Simulation summary

When V4GaC2As (P-6m2, #187) is calculated with HSE06 hybrid DFT, the V/N is 11.5 Å³ per atom.
We ran HSE06 hybrid DFT on PbGa2Se2Te2 (Cccm) and found that its electron effective mass m* is 0.26 m_e.
We ran r²SCAN-L on B2SbAs (Cm, #8) (uniaxially strained by +3% along [100]) and found that its theoretical band-gap energy is 0.59 eV.
When FeCo2Pt (P4/mmm, #123) is calculated with DFT (PBEsol), the N(E) within ~0.2 eV of E_F is 1.032 states/eV per atom, the average electron speed at the Fermi level is 3.196 10⁵ m/s, the spin polarisation near the Fermi level is -45.37 %, the maximum spin magnetic moment on a single atom is 2.729 Bohr magnetons and the orbital moment of the most magnetic element is 0.063 Bohr magnetons.
We ran r2SCAN meta-GGA on LuMn2Sn2 (I4/mmm, #139) (biaxial ε_∥ = -3%, (100) plane) (remark: not the ground state) and found that its total magnetic moment per atom is 0.00 μ_B/atom.
We ran DFT-LDA on C16H24Br4CuN2 (C2, #5) (lattice parameters set to C16H24Cl4CuN2 values) and found that its maximum spin magnetic moment on a single atom is 0.408 Bohr magnetons.
When TaNb2Mo3 (P2/m) (-0.5% biaxial strain in the (001) plane) is calculated with r2SCAN meta-GGA, the longest Mo–neighbour distance in the first coordination sphere is 2.835 angstrom and the strain perpendicular to the (001) plane is 0.713 %.
We ran DFT (PBEsol) on Ni2Co5Cu (Cmmm, #65) (remark: without LO-TO splitting) and found that its maximum zone-center phonon frequency (no LO-TO splitting) is 305 cm-1.
When NaHSe (Cc, #9) is calculated with PET-OMAD-S (machine-learned potential), the incompressibility is 13 GPa.
We ran r²SCAN+D3(BJ)-ATM on C6H6Cl2N2O (P-1, #2) and found that its formation energy from the elements is -0.24 eV/atom.
We ran DFT (PBEsol) on LaNiO6Cl (P312) (remark: not the ground state) and found that its total magnetic moment per atom is 0.22 μ_B/atom.
We ran rSCAN on InBr2I (P6_3/mmc, #194) and found that its theoretical band-gap energy is 1.65 eV.
We ran HSE06 hybrid DFT on CsRb3Gd4O8 (R-3m) and found that its elastic Debye temperature θ_D is 330.5 K.
We ran OFR2 on RuPtNi4Si6 (Pmm2, #25) and found that its formation energy from the elements is -0.46 eV/atom.
When Rb2PtF5 (P4/mmm, #123) is calculated with PET-MAD-S 1.6 (machine-learned potential), the G_VRH is 13.66 GPa, the modulus of elasticity (Hill average) is 35.09 GPa, the C11 is 39.26 GPa, the C12 is 7.72 GPa, the C13 is 10.79 GPa and the C33 is 149.4 GPa.
When SrGeBr6 (Fm-3m) is calculated with HSE06 hybrid DFT, the theoretical band-gap energy is 1.35 eV.